Relaxed structures from a DFT study of a Ga vacancy near the interface of Al2SiO5 on GaN(0001)

They can include metastable forms and reference structures, such as a clean host or a free molecule. Learned potentials proposed many of the starting structures, and made any amorphous part.

A periodic cell (Al30Ga74H4N75O76Si15, charge -3), relaxed in HSE06:
274
Lattice="11.4785 0 0 -0.4415 11.47 0 0.5053 -0.5656 23.5528" pbc="T T T"
N 3.59 0.921 0.039
N 7.238 8.595 0.042
N 0.997 10.13 0.047
N 0.473 1.657 0.07
N 2.698 3.958 0.093
N 8.08 5.544 0.065
N 10.286 7.841 0.059
N 9.383 10.865 0.077
Ga 8.464 0.714 0.528
Ga 5.391 1.491 0.513
Ga 7.576 3.731 0.569
Ga 4.517 4.513 0.599
Ga 9.871 6.003 0.64
Ga 3.645 7.53 0.571
Ga 5.852 9.817 0.59
Ga 2.82 10.553 0.623
Ga 2.25 2.191 0.717
Ga 10.692 2.997 0.681
Ga 1.424 5.291 0.663
Ga 6.701 6.813 0.662
Ga 0.586 8.321 0.678
Ga 8.934 9.072 0.742
Ga -0.334 11.372 0.741
N 8.476 0.677 2.49
N 5.403 1.437 2.477
N 7.6 3.724 2.5
N 4.524 4.484 2.533
N 3.62 7.568 2.519
N 5.845 9.877 2.517
N 2.297 2.192 2.627
N 10.694 2.978 2.609
N 1.441 5.293 2.594
N 9.844 6.041 2.56
N 6.731 6.801 2.576
N 0.574 8.329 2.596
N 8.962 9.088 2.628
N 2.759 10.617 2.566
N -0.342 11.375 2.645
Ga 6.718 0.166 3.199
Ga 3.654 0.924 3.215
Ga 8.905 2.469 3.207
Ga 5.844 3.23 3.179
Ga 2.778 4.004 3.231
Ga 4.968 6.287 3.246
Ga 4.093 9.331 3.199
Ga 0.532 1.698 3.275
Ga 11.144 4.776 3.251
Ga 8.044 5.529 3.257
Ga 1.909 7.062 3.268
Ga 10.275 7.809 3.253
Ga 7.158 8.566 3.289
Ga 1.008 10.108 3.258
Ga 9.348 10.872 3.259
N 6.702 0.21 5.145
N 8.938 2.413 5.146
N 5.839 3.228 5.124
N 8.204 5.38 5.09
N 4.774 6.244 5.079
N 7.199 8.769 5.12
N 4.07 9.359 5.149
N 3.634 0.926 5.167
N 0.547 1.691 5.21
N 2.751 3.955 5.172
N 11.201 4.753 5.18
N 1.849 7.084 5.198
N 10.275 7.829 5.186
N 0.997 10.124 5.198
N 9.403 10.89 5.189
Ga 11.58 -0.089 5.836
Ga 8.484 0.656 5.787
Ga 5.399 1.473 5.781
Ga 2.316 2.206 5.815
Ga 10.684 2.985 5.778
Ga 7.613 3.765 5.752
Ga 4.547 4.555 5.764
Ga 1.473 5.276 5.792
Ga 9.796 6.024 5.766
Ga 3.691 7.547 5.791
Ga 0.544 8.338 5.833
Ga 8.886 9.068 5.793
Ga 5.856 9.832 5.787
Ga 2.771 10.609 5.824
N 5.383 1.468 7.738
N 10.704 2.976 7.742
N 7.607 3.72 7.723
N 4.505 4.504 7.734
N 9.848 6.038 7.725
N 11.576 -0.093 7.809
N 8.501 0.68 7.75
N 2.308 2.2 7.793
N 1.45 5.277 7.755
N 3.635 7.575 7.752
N 0.566 8.361 7.796
N 8.941 9.099 7.763
N 5.823 9.883 7.76
N 2.752 10.617 7.798
N 6.701 6.806 8.012
Ga 8.032 5.556 8.25
Ga 6.717 0.194 8.335
Ga 5.833 3.262 8.346
Ga 11.157 4.767 8.335
Ga 7.152 8.564 8.337
Ga 3.649 0.924 8.402
Ga 0.527 1.699 8.384
Ga 8.934 2.475 8.35
Ga 2.768 4.007 8.377
Ga 4.965 6.293 8.361
Ga 1.899 7.066 8.382
Ga 10.265 7.82 8.352
Ga 4.086 9.322 8.423
Ga 9.35 10.859 8.411
Ga 0.995 10.135 8.464
N 8.118 5.513 10.236
N 6.716 0.239 10.272
N 8.962 2.486 10.329
N 5.822 3.266 10.312
N 11.188 4.752 10.307
N 1.899 7.063 10.334
N 10.314 7.81 10.304
N 7.17 8.615 10.349
N 3.644 0.918 10.385
N 0.512 1.693 10.365
N 2.745 3.996 10.361
N 4.907 6.252 10.383
N 4.08 9.305 10.396
N 9.322 10.87 10.404
N 0.984 10.171 10.498
Ga 6.731 6.771 10.748
Ga 7.612 3.793 10.83
Ga 9.839 6.032 10.826
Ga 8.448 0.721 10.938
Ga 5.41 1.476 10.924
Ga 2.294 2.205 10.875
Ga 1.447 5.302 10.932
Ga 0.58 8.322 10.937
Ga 5.861 9.894 10.904
Ga 11.491 -0.062 11.03
Ga 10.706 3.009 10.95
Ga 4.506 4.511 11.019
Ga 8.926 9.027 11.006
Ga 3.651 7.52 11.111
Ga 2.823 10.594 11.097
H 9.171 8.738 12.5
O 6.861 6.416 12.603
O 5.953 10.407 12.623
O 7.576 3.828 12.693
O 9.81 5.682 12.696
O 8.342 1.099 12.826
O 5.448 1.832 12.801
O 2.232 2.088 12.751
O 0.941 8.191 12.773
O 11.082 0.381 12.906
O 11.11 3.165 12.885
O 4.139 4.161 12.912
O 1.2 5.464 12.857
O 3.561 7.12 12.916
O 3.265 10.493 12.89
Al 7.106 2.274 13.398
Al 8.189 5.444 13.446
Al 0.611 1.781 13.5
Al 11.154 4.843 13.457
Al 3.863 2.262 13.591
Al 2.142 6.68 13.776
Al 9.496 0.202 13.866
O 8.125 10.111 13.982
Si 6.439 10.094 14.081
Al 6.348 7.054 14.179
Si 0.546 8.83 14.198
Si 4.27 4.784 14.425
Si 2.856 10.83 14.383
O 10.498 8.898 14.532
O 1.328 10.214 14.466
O 8.118 7.06 14.566
O 5.944 8.651 14.578
O 3.45 0.929 14.673
O 5.552 5.629 14.795
Al 8.818 8.649 14.811
O 8.713 4.521 14.866
O 7.101 2.394 15.078
O 4.098 3.273 15.132
O 2.948 5.522 15.097
O 1.151 7.546 15.091
O 6.485 -0.301 15.189
O 0.768 1.699 15.18
O 11.186 5.251 15.245
O 9.704 0.747 15.46
O 3.545 10.3 15.841
Si 9.751 4.766 15.992
Al 0.096 6.753 16.432
O 8.585 9.248 16.385
Al 1.058 0.801 16.558
Si 6.653 2.428 16.569
Al 5.606 -0.37 16.657
Al 3.607 2.394 16.711
O 5.287 1.512 16.829
O 10.094 3.36 16.786
O 1.774 3.505 16.905
Al 2.782 5.04 16.944
O 9.701 6.11 16.941
O 0.772 10.564 16.888
Al 9.47 1.371 17
O 6.569 3.874 17.218
O 2.675 0.976 17.302
O 1.466 6.175 17.412
O 11.168 8.139 17.424
Al 2.654 10.636 17.392
O 7.751 1.594 17.518
Al 11.705 3.231 17.614
O 3.98 3.863 17.748
O 3.889 6.59 17.684
O 6.719 6.752 17.749
O 11.302 1.384 17.846
Si 8.144 9.696 17.813
O 6.534 10.133 17.779
Si 0.398 9.416 17.987
O 9.366 -0.287 18.221
Al 8.44 6.715 18.225
O 2.029 9.045 18.2
O 4.209 10.798 18.215
Si 5.32 6.872 18.519
Al 2.418 7.307 18.456
Al 5.532 4.056 18.6
O 8.464 8.432 18.78
O 11.318 4.093 19.059
Al 10.742 0.166 19.241
O 4.963 8.29 19.23
Al 5.437 10.036 19.217
O 11.242 10.212 19.201
O 8.855 5.287 19.254
Al 7.55 1.732 19.396
O 9.185 2.525 19.36
O 5.357 5.564 19.54
O 6.194 2.8 19.632
Si 9.792 4.056 19.611
O 7.096 0.09 19.996
O 2.067 6.941 20.056
O 10.691 0.904 20.894
O 5.352 9.999 21.064
O 10.167 3.774 21.234
O 1.734 -0.387 21.309
O 7.706 2.029 21.312
O 1.427 2.559 21.32
O 2.324 4.72 21.32
O 9.393 7.309 21.293
O 6.349 7.489 21.336
O 8.03 9.824 21.325
O 4.613 2.636 21.403
O 2.925 9.04 21.36
Si 6.249 2.943 21.526
O 6.692 4.486 21.478
Al 5.663 5.875 21.545
O 0.27 6.008 21.465
Si 2.421 6.349 21.511
O 4.05 6.68 21.492
O 0.244 8.629 21.451
Si 6.755 10.777 21.485
Al 9.46 2.134 21.575
Al 0.474 4.227 21.628
Al 4.6 8.434 21.576
Al 7.926 8.117 21.722
Al 0.838 0.984 21.776
Al 3.055 3.205 21.814
Si 1.52 9.581 21.837
Si 10.874 7.305 21.869
H 4.039 0.354 22.575
H 8.541 4.998 22.602
H 9.892 10.224 22.615
N 7.183 -0.344 23.239
N 9.478 1.922 23.442
N 6.323 2.684 23.395
N 2.315 6.519 23.366
N 11.695 4.162 23.53
N 5.476 5.714 23.521
N 4.629 8.737 23.497

A periodic cell (Al60Ga149H8N150O152Si30, charge +4, net moment 1 μB), relaxed in HSE06:
549
Lattice="11.037 11.47 0 -11.92 11.47 0 0.5053 -0.5656 23.5528" pbc="T T T"
N -4.239 8.573 0.045
N 7.23 8.615 0.036
N -10.472 10.139 0.049
N -8.333 12.387 0.039
N -0.74 16.22 0.003
N 0.448 1.655 0.063
N 2.66 3.941 0.079
N -3.422 5.535 0.095
N -1.202 7.833 0.064
N 0.98 10.134 0.065
N -2.102 10.87 0.091
N 9.367 10.857 0.105
N 3.129 12.401 0.058
N 0.014 13.141 0.079
N 2.245 15.441 0.11
N -3.85 17.018 0.056
N -1.642 19.319 0.101
N 4.913 6.277 0.537
Ga -7.832 7.54 0.52
Ga 3.541 7.571 0.495
Ga -5.607 9.825 0.546
Ga -3.454 12.204 0.494
Ga 8.001 12.186 0.501
Ga -6.53 12.933 0.478
Ga 4.931 12.954 0.517
Ga -4.367 15.202 0.531
Ga -5.195 18.311 0.545
Ga -0.814 3.001 0.629
Ga 1.387 5.285 0.608
Ga -1.625 5.992 0.606
Ga -4.792 6.809 0.635
Ga 5.852 9.832 0.589
Ga -8.648 10.548 0.585
Ga 2.787 10.581 0.618
Ga 7.114 15.19 0.556
Ga -7.472 15.899 0.569
Ga 4.061 15.979 0.593
Ga 0.981 16.781 0.647
Ga -2.05 17.479 0.637
Ga 0.558 8.331 0.664
Ga -2.552 9.076 0.716
Ga -11.815 11.368 0.713
Ga -0.346 11.387 0.725
Ga -9.697 13.633 0.683
Ga 1.786 13.674 0.703
Ga -1.244 14.479 0.653
Ga 0.155 19.809 0.663
Ga -2.995 20.545 0.746
Ga 4.896 6.284 2.517
N -7.857 7.564 2.529
N -5.627 9.88 2.52
N 8.014 12.139 2.493
N -3.451 12.187 2.489
N -6.519 12.907 2.48
N 4.954 12.888 2.505
N 7.145 15.197 2.526
N -0.809 2.971 2.586
N 1.401 5.285 2.579
N -1.67 6.035 2.57
N -4.762 6.804 2.591
N 3.529 7.61 2.599
N 0.529 8.336 2.601
N -2.546 9.111 2.636
N 5.856 9.828 2.599
N -8.717 10.614 2.555
N 2.744 10.627 2.581
N -0.354 11.386 2.646
N -9.652 13.641 2.616
N 1.84 13.668 2.629
N -1.242 14.461 2.607
N -4.336 15.258 2.56
N -7.461 15.896 2.623
N 4.065 15.959 2.567
N 0.978 16.774 2.601
N -2.124 17.514 2.622
N -5.187 18.28 2.591
N 0.123 19.806 2.598
N -0.804 22.829 2.637
N -3.004 20.546 2.688
Ga -6.094 14.682 3.142
Ga 0.498 1.685 3.23
Ga 2.695 3.973 3.179
Ga -0.368 4.756 3.203
Ga -3.449 5.514 3.18
Ga -6.536 6.284 3.172
Ga 1.826 7.052 3.222
Ga -1.24 7.815 3.221
Ga 7.153 8.517 3.233
Ga -4.331 8.588 3.199
Ga -7.39 9.337 3.169
Ga 4.057 9.349 3.173
Ga -10.468 10.119 3.232
Ga 0.983 10.118 3.234
Ga -2.139 10.907 3.22
Ga 9.337 10.89 3.222
Ga -5.199 11.648 3.154
Ga 6.271 11.633 3.185
Ga -8.278 12.388 3.18
Ga 3.191 12.407 3.2
Ga 8.451 13.926 3.17
Ga -3.018 13.964 3.177
Ga 5.384 14.686 3.167
Ga 2.305 15.472 3.198
Ga -0.778 16.24 3.216
Ga -3.911 17.049 3.19
Ga 1.456 18.539 3.233
Ga -1.626 19.294 3.235
Ga 0.077 13.178 3.252
N -3.442 5.51 5.14
N -6.528 6.279 5.133
N -7.398 9.355 5.139
N -5.184 11.653 5.124
N 8.464 13.906 5.131
N -3.033 14.034 5.145
N -6.074 14.713 5.122
N 5.391 14.666 5.128
N 0.502 1.679 5.184
N 2.684 3.977 5.153
N -0.359 4.75 5.155
N 1.815 7.04 5.182
N -1.247 7.831 5.172
N -4.327 8.592 5.154
N 4.078 9.349 5.152
N -10.477 10.137 5.184
N 0.982 10.12 5.191
N -2.126 10.921 5.17
N 9.343 10.856 5.175
N 6.29 11.551 5.154
N -8.284 12.416 5.152
N 3.188 12.41 5.161
N 0.084 13.181 5.201
N 2.296 15.462 5.157
N -0.799 16.252 5.168
N 1.448 18.537 5.181
N -1.594 19.319 5.183
N 7.211 8.231 5.346
N -4.017 17.331 5.336
Ga 0.09 -0.105 5.833
Ga 2.253 2.144 5.811
Ga -0.821 2.967 5.787
Ga -3.89 3.724 5.768
Ga 1.374 5.253 5.818
Ga -1.689 6.032 5.775
Ga -4.771 6.795 5.767
Ga -7.812 7.567 5.8
Ga 0.467 8.368 5.833
Ga -2.58 9.12 5.794
Ga 5.813 9.802 5.848
Ga -5.643 9.858 5.791
Ga -8.707 10.615 5.82
Ga 2.718 10.682 5.835
Ga -0.361 11.399 5.832
Ga 8.038 12.142 5.807
Ga -3.44 12.199 5.793
Ga -6.512 12.863 5.78
Ga 4.957 12.898 5.787
Ga 1.862 13.696 5.818
Ga -1.236 14.468 5.798
Ga -4.365 15.264 5.824
Ga 4.073 15.969 5.772
Ga 1.006 16.753 5.798
Ga -2.012 17.576 5.823
Ga 0.177 19.83 5.838
Ga -2.891 20.556 5.839
Ga 3.337 7.82 5.893
Ga -7.53 15.603 5.856
N -4.773 18.394 5.927
N 6.882 6.845 7.324
N -0.786 2.973 7.733
N -3.877 3.726 7.718
N 4.506 4.508 7.691
N 1.425 5.273 7.746
N -1.652 6.04 7.713
N -4.77 6.803 7.717
N -7.817 7.574 7.745
N 3.641 7.568 7.72
N -2.55 9.104 7.745
N -5.647 9.878 7.744
N -3.421 12.178 7.737
N 8.06 12.151 7.748
N -6.528 12.946 7.717
N 4.943 12.92 7.726
N -1.217 14.458 7.74
N -4.313 15.224 7.733
N 4.07 15.979 7.721
N 1.013 16.752 7.739
N -2.034 17.531 7.735
N 0.099 -0.09 7.793
N 2.308 2.209 7.77
N 0.565 8.36 7.774
N 8.981 9.107 7.758
N 5.829 9.857 7.755
N -8.715 10.626 7.782
N 2.748 10.61 7.786
N -0.35 11.378 7.791
N 1.868 13.674 7.781
N 0.155 19.842 7.785
Ga -3.435 5.531 8.308
Ga 4.915 6.273 8.31
Ga 7.207 8.629 8.306
Ga -3.79 16.996 8.266
Ga 0.516 1.701 8.403
Ga -2.547 2.477 8.384
Ga 2.707 3.997 8.416
Ga -0.356 4.753 8.366
Ga -6.526 6.28 8.402
Ga 1.835 7.043 8.415
Ga -1.224 7.823 8.366
Ga -4.324 8.582 8.37
Ga -7.398 9.333 8.443
Ga -2.128 10.875 8.423
Ga 9.37 10.895 8.445
Ga -5.191 11.663 8.352
Ga 6.283 11.684 8.357
Ga -8.271 12.395 8.413
Ga 3.2 12.401 8.423
Ga 0.089 13.169 8.399
Ga -2.961 13.942 8.387
Ga -6.071 14.701 8.389
Ga 5.382 14.718 8.366
Ga 2.326 15.477 8.397
Ga -0.724 16.222 8.374
Ga 1.474 18.533 8.396
Ga -1.592 19.315 8.401
Ga 4.07 9.358 8.458
Ga 0.98 10.143 8.488
Ga -10.468 10.152 8.482
N -3.407 5.541 10.227
N 4.965 6.269 10.244
N 7.139 8.546 10.212
N -3.848 17.041 10.172
N -2.529 2.485 10.337
N -0.318 4.749 10.302
N 1.887 7.05 10.318
N -1.171 7.807 10.292
N -4.332 8.573 10.309
N -5.199 11.703 10.268
N 6.268 11.69 10.267
N -2.966 13.975 10.332
N -6.098 14.747 10.301
N 5.372 14.729 10.307
N -0.744 16.23 10.307
N 1.463 18.531 10.32
N -1.596 19.299 10.322
N 0.508 1.697 10.357
N 2.738 4.014 10.353
N -6.537 6.257 10.355
N -7.406 9.312 10.4
N 4.067 9.292 10.376
N -2.164 10.866 10.39
N 9.308 10.856 10.408
N -8.267 12.405 10.366
N 3.198 12.38 10.382
N 0.064 13.165 10.353
N 2.302 15.476 10.358
N -10.49 10.187 10.484
N 0.978 10.167 10.488
Ga -4.31 15.279 10.843
Ga -2.075 17.518 10.841
Ga 2.291 2.202 10.891
Ga -3.884 3.791 10.861
Ga -1.657 6.036 10.854
Ga -4.758 6.774 10.888
Ga 6.729 6.784 10.864
Ga -5.626 9.888 10.921
Ga 5.851 9.875 10.868
Ga -6.503 12.935 10.941
Ga 4.962 12.938 10.947
Ga 1.847 13.679 10.892
Ga -0.783 3.004 10.99
Ga 4.503 4.517 11.011
Ga 1.41 5.296 10.976
Ga 0.568 8.325 10.959
Ga -2.563 9.025 10.999
Ga 8.902 9.018 10.986
Ga -3.469 12.189 10.963
Ga 7.994 12.185 10.977
Ga -1.209 14.48 10.985
Ga 1.005 16.778 10.963
Ga 0.168 19.807 10.958
Ga -7.831 7.521 11.116
Ga 3.632 7.516 11.079
Ga -8.658 10.615 11.122
Ga 2.809 10.596 11.13
Ga -0.435 11.413 11.053
Ga 11.048 11.41 11.055
Ga 4.062 15.976 11.051
H -2.39 8.692 12.482
H -3.06 20.083 12.458
O 6.061 10.277 12.575
O -5.476 10.374 12.626
O -5.085 17.883 12.637
O 2.258 2.067 12.748
O -3.914 3.82 12.702
O -1.699 5.666 12.686
O -4.634 6.392 12.665
O 1.789 13.557 12.743
O -4.341 15.314 12.684
O -2.131 17.133 12.667
O 3.546 7.007 12.827
O 0.949 8.169 12.76
O -3.55 12.554 12.82
O 7.896 12.552 12.834
O -6.434 13.302 12.788
O 5.013 13.281 12.799
O 0.739 16.954 12.846
O 0.576 19.706 12.752
O -0.398 0.382 12.887
O -0.364 3.153 12.882
O 4.173 4.176 12.855
O 1.138 5.449 12.851
O 3.312 10.416 12.881
O -8.191 10.65 12.896
O -0.832 11.845 12.895
O -0.804 14.634 12.875
O 3.712 15.623 12.911
O 3.133 18.547 12.888
Al -4.771 13.739 13.404
Al 6.665 13.729 13.431
Al 0.62 1.77 13.512
Al -0.381 4.823 13.515
Al -3.29 5.418 13.504
Al 0.176 13.245 13.521
Al -0.775 16.311 13.472
Al -3.719 16.918 13.493
Al -8.025 13.719 13.565
Al 3.42 13.704 13.604
Al 2.125 6.644 13.759
Al 1.723 18.131 13.796
Al -2.411 11.636 13.887
Al 9.066 11.667 13.889
O -3.327 10.066 13.998
O 8.151 10.107 14.025
Si -5.011 10.056 14.1
Si 6.465 10.078 14.085
Si 0.547 8.808 14.197
Si 0.137 20.32 14.182
Al -5.132 7.022 14.266
Al 6.372 7.068 14.257
Si 4.285 4.789 14.387
O 1.329 10.194 14.428
Si 2.866 10.786 14.373
Si -8.607 10.877 14.417
Si 3.829 16.224 14.444
O -1.412 20.391 14.403
O -0.986 8.847 14.519
O -10.113 10.226 14.475
O -3.36 7.011 14.61
O -5.546 8.627 14.587
O 5.951 8.659 14.629
O 3.006 12.354 14.629
O -3.773 18.527 14.556
O -2.662 4.458 14.842
O 5.544 5.643 14.793
Al 8.865 8.646 14.831
O -8.41 12.456 14.754
O 5.119 17.05 14.831
Al -2.654 8.607 14.868
O -3.165 15.975 14.866
O 2.909 5.449 15.03
O 1.173 7.531 15.073
O 6.014 11.205 15.111
O -4.713 13.807 15.078
O 6.675 13.895 15.099
O -7.743 14.738 15.059
O 3.639 14.714 15.13
O 2.506 16.979 15.092
O 0.713 19.022 15.065
O 0.814 1.655 15.165
O -5.392 11.13 15.211
O 0.334 13.177 15.19
O -0.719 16.73 15.233
O -0.294 5.264 15.286
O -2.188 12.183 15.47
O 9.268 12.26 15.457
O -7.911 10.316 15.841
O 3.554 10.273 15.824
Si -1.725 4.764 16.05
Si -2.135 16.232 16.006
Al 0.101 6.763 16.429
O -2.965 9.189 16.43
O 8.659 9.196 16.42
Al -0.337 18.237 16.42
Al 1.096 0.941 16.647
Al 5.168 11.1 16.615
Al 0.627 12.29 16.577
Al -8.145 13.717 16.552
Si -5.162 13.875 16.565
Si 6.228 13.91 16.591
Al -6.282 11.061 16.672
Al 3.179 13.861 16.739
Al 2.633 4.907 16.846
O -6.517 12.936 16.828
O 4.866 12.986 16.828
O -1.801 14.856 16.83
O -1.444 3.403 16.933
O 0.773 10.574 16.878
O -10.705 10.663 16.931
O 1.323 14.973 16.944
O -2.192 17.595 16.93
O 1.553 3.502 16.961
O -1.816 6.12 16.967
Al -2.405 12.766 17.026
Al 9.029 12.8 17.02
Al 2.323 16.501 16.965
O -5.345 15.337 17.154
O 2.253 12.442 17.295
O -9.174 12.483 17.315
O 6.147 15.346 17.264
O -0.757 19.661 17.344
O 1.476 6.163 17.388
O -0.309 8.152 17.404
Al 2.665 10.632 17.378
Al -8.842 10.654 17.382
O 1.008 17.654 17.415
O 3.928 6.702 17.502
O 3.923 3.808 17.589
O 6.782 6.814 17.555
O -4.088 13.12 17.587
O 7.329 13.078 17.55
O 6.55 10.153 17.706
Al -0.214 14.718 17.678
O 3.42 18.019 17.685
Al 0.115 3.266 17.817
O -4.806 6.771 17.777
Si 8.147 9.698 17.808
O 3.543 15.325 17.755
O -0.21 1.41 17.928
Si -3.325 9.677 17.869
O -4.938 10.145 17.89
O -0.621 12.858 17.881
Si 0.412 9.421 17.978
Si -0.051 20.917 17.957
Al -3.077 6.724 18.232
O 2.042 9.044 18.179
O -9.46 9.052 18.164
O -7.281 10.763 18.204
O 4.226 10.798 18.188
O -2.512 11.148 18.206
O 8.927 11.184 18.216
Al -3.452 18.236 18.164
Si 5.358 6.981 18.255
Al 2.469 7.308 18.36
Al -6.465 15.516 18.449
Al 1.959 18.788 18.447
Si -6.207 6.806 18.535
Al 5.079 15.489 18.621
O -3.025 8.418 18.846
O 8.42 8.453 18.826
O -0.577 15.627 19.116
O 5.07 8.3 19.153
Al -6.151 9.875 19.163
Al 5.468 10.061 19.179
O -0.201 10.203 19.218
O -0.693 21.64 19.217
O -0.21 4.114 19.303
O -2.704 5.317 19.296
O 5.37 5.631 19.294
O -6.629 8.193 19.297
Al -1.166 11.61 19.268
Al 10.296 11.596 19.263
O -3.079 16.833 19.27
Al 7.065 13.166 19.395
O -2.372 2.556 19.537
Al -4.354 13.376 19.453
O -2.702 14.083 19.465
O -5.787 14.395 19.636
Si -2.109 15.628 19.648
O 4.89 16.99 19.576
Si -1.797 4.108 19.74
O 5.721 14.237 19.675
O 6.637 11.504 19.945
O 2.203 6.917 19.982
O 1.638 18.455 20.066
O -4.488 11.785 20.21
O -0.823 0.891 20.909
O -1.237 12.397 20.908
Al 5.58 6.006 21.011
O -6.01 10.02 20.958
O 5.338 10.002 21.074
O 1.383 2.56 21.305
O 2.351 4.702 21.298
O -2.063 7.219 21.311
O -5.121 7.458 21.333
O 6.351 7.518 21.34
O -10.191 11.103 21.311
O 1.301 11.104 21.342
O 0.967 14.052 21.349
O -1.745 15.354 21.283
O 1.892 16.2 21.331
O -2.512 18.785 21.335
O -1.428 3.839 21.362
O 2.903 9.013 21.403
O -8.504 9.112 21.365
O -3.376 9.769 21.383
O 8.035 9.876 21.368
O 7.169 13.354 21.38
O -7.359 13.935 21.433
O -4.236 13.892 21.363
Al -2.086 2.13 21.535
Al 0.439 4.217 21.515
Al -5.828 5.844 21.52
O 0.395 6.061 21.465
Si 2.372 6.336 21.467
Al -6.844 8.437 21.521
O 0.227 8.649 21.464
Si -4.611 10.777 21.464
Si 6.733 10.802 21.48
Al -2.477 13.689 21.51
O 4.143 14.037 21.455
Si 5.769 14.36 21.533
Si -5.793 14.473 21.526
O 6.228 15.903 21.519
O -0.109 17.522 21.519
Si 1.965 17.83 21.507
O 3.603 18.157 21.536
O -0.182 20.12 21.485
O 4.059 6.678 21.594
Al 4.578 8.476 21.624
Al 0.044 15.72 21.614
Al -3.53 8.063 21.693
Al 7.942 8.159 21.673
O -5.705 16.072 21.674
Al 0.799 0.984 21.757
Al 3.028 3.163 21.778
Si -9.934 9.606 21.821
Si 1.503 9.597 21.841
Al 0.377 12.471 21.77
Al 2.602 14.674 21.816
Si -0.584 7.307 21.865
Si -1.026 18.8 21.89
H -2.954 4.976 22.63
H -1.607 10.226 22.627
H 9.869 10.206 22.641
H -7.876 11.84 22.573
H 3.585 11.847 22.592
H -3.306 16.461 22.59
N -4.715 11.114 23.242
N 6.712 11.1 23.279
N -2.035 1.915 23.438
N 2.282 6.517 23.371
N -2.465 13.419 23.429
N 5.858 14.142 23.446
N 1.877 18.001 23.39
N 0.194 4.168 23.493
N -6.008 5.703 23.542
N -6.826 8.748 23.48
N 4.617 8.759 23.548
N -5.634 14.149 23.451
